Simulation summary

| crystal | space group | functional | result |
|---|---|---|---|
| monoclinic KLiCdO2 | C2/m, #12 | r²SCAN | electronic contribution to the dielectric constant from r2SCAN 3.54 |
| hexagonal TiTaMoB6 | P-6m2, #187 | r²SCAN | volume per atom 8.8 Å³/atom |